An O atom (bonded to 1 In, 1 Ga and 1 Zn; 3.85 Å from the defect) at an O vacancy holding one H (charge -1; as H on metal; the missing O was bonded to 1 In and 2 Ga; nearest metals Ga at 1.7 Å, Ga at 1.8 Å, In at 2.5 Å, Ga at 3.4 Å and Zn at 3.4 Å) in amorphous phase of InGaZnO4 (270 K/ps quench) was studied in r²SCAN (remark: such values missed their lab check; a learned potential made the glass; metals trap two of the electrons, and in HSE06 such forms are almost never as stable as charge +1; includes a lasting rearrangement of the glass), where its ¹⁷O quadrupolar coupling constant C_Q equals 5.25 MHz and its EFG asymmetry parameter η equals 0.73.
Within r2SCAN with semicore states, an O atom (bonded to 1 In and 2 Ga at 1.86 to 2.21 Å) in In-Ga-Zn oxide (amorphous, 2:3:1 metal atomic ratio) (defect-free, melt-quenched sample 1) (remark: such values missed their lab check; a learned potential made the glass) is found to have a ¹⁷O quadrupolar coupling constant C_Q of 5.06 MHz.